Calculated properties

* tetragonal Sn (110) on an orthorhombic Rb₂P₃ (111) substrate: r2SCAN+rVV10 with HSE06 band edges (remark: this method failed a lab check: a barrier's change between two metals on one substrate) electron barrier 1.10 eV, hole barrier 0.258 eV
* trigonal Ag₂F (011̄1) on a β-FeSi₂ (110) substrate: r2SCAN+rVV10 with HSE06 band edges (remark: this method failed a lab check: a barrier's change between two metals on one substrate) electron barrier 1.34 eV, hole barrier 0.281 eV
* B2 HoMg (110) on a rhombohedral BaGeF₆ (112̄0) substrate: r2SCAN+rVV10 with HSE06 band edges (remark: this method failed a lab check: a barrier's change between two metals on one substrate; 4f levels left out) electron barrier 1.13 eV, hole barrier 7.43 eV
* interface between ZrSi and GaP (001): r2SCAN with HSE06 band edges (remark: this method failed a lab check: a barrier's change between two contacts on one III–V crystal; this method failed a lab check: a barrier's change between two nitrides or other such compounds on Si or Ge) electron barrier 1.05 eV, hole barrier 1.19 eV
* Pm-3m CuAu3(100) on Fm-3m MgO(100): r2SCAN+rVV10 with HSE06 band edges (remark: this method failed a lab check: a barrier's change between two metals on one substrate) electron barrier 3.64 eV, hole barrier 3.05 eV
* tetragonal TaO₂ (100) on a monoclinic Ba₂ZnO₃ (001) substrate, fit 2: r2SCAN+rVV10 with HSE06 band edges (remark: this method failed a lab check: a barrier's change between two metals on one substrate) electron barrier 1.06 eV, hole barrier 3.41 eV
* bcc Nb (110) on a rhombohedral RbNdSe₂ (101̄4) substrate: r2SCAN+rVV10 with HSE06 band edges (remark: this method failed a lab check: a barrier's change between two metals on one substrate; 4f levels left out) electron barrier 0.0918 eV, hole barrier 2.42 eV
* cubic CoSi₂ (110) on a monoclinic Cu₂GeSe₃ (010) substrate: r2SCAN+rVV10 with HSE06 band edges (remark: this method failed a lab check: a barrier's change between two metals on one substrate) electron barrier 0.00651 eV, hole barrier 0.477 eV